Computed values

r2SCAN run on Co3(N2H4)2(N3)6 (space group P21/c) finished: mean Bader basin volume (Co) = 9.4 Å³, mean Bader basin volume (N) = 13.2 Å³, mean Bader basin volume (H) = 3.3 Å³
r2SCAN+rVV10 run on Bi7Sb3 (space group R3m) finished: volume = 34.2 Å³/atom
r2SCAN+rVV10 run on LuSbI₆ (space group C2, #5) finished: mean Bader basin volume (Lu) = 15.2 Å³, mean Bader basin volume (Sb) = 22.7 Å³, mean Bader basin volume (I) = 48.4 Å³
r2SCAN run on YPt₂Al (space group Pnma, #62) finished: interband ε2 (3 eV) = 13, interband ε2 (5 eV) = 6.2
r2SCAN+rVV10 run on In2BiAs (space group I-42d) finished: states at the Fermi level = 0.004 per eV per atom
r2SCAN+rVV10 run on CuSnOS (space group P4/nmm, #129) (remark: elastically unstable) finished: density = 4.85 g/cm³
r2SCAN run on Ti₅Sn₂Sb (space group Pbam, #55) finished: net spin moment (with spin-orbit coupling) = 1.16 μB per formula unit
r2SCAN run on TaWIr₆ (space group P4/mmm, #123) finished: permittivity at 633 nm (ε1) = 20, permittivity at 633 nm (ε2) = 38
r2SCAN run on Y₂Sc₂Si₂N (space group I4/mmm, #139) finished: states at the Fermi level per eV per atom of its element (Y 4d) = 0.93, states at the Fermi level per eV per atom of its element (Sc 3d) = 0.87, states at the Fermi level per eV per atom of its element (Si 3p) = 0.16, states at the Fermi level per eV per atom of its element (N 2p) = 0.066
r2SCAN+rVV10 shifted to the HSE06 gap run on Y3ScSe6 (space group R-3) finished: refractive index at 589 nm (across c) = 2.74, refractive index at 589 nm (along c) = 2.69
r2SCAN+rVV10 run on BaUZrS₆ (space group P3̄1c, #163) finished: field gradient Vzz (Zr) = -3.81 ×10²¹ V/m², field gradient's asymmetry (Zr) = 0.00, quadrupole coupling size (Zr) = 16.2 MHz, highest NQR line (Zr) = 4.87 MHz, field gradient Vzz (S) = 1.58 ×10²¹ V/m², field gradient's asymmetry (S) = 0.59
r2SCAN run on GdPtF7 (space group P21/c) finished: shear modulus = 30.3 GPa, Young's modulus = 76.3 GPa, Poisson ratio = 0.26, density = 6.21 g/cm³, hydrostatic bulk modulus = 50.7 GPa, universal anisotropy index = 2.6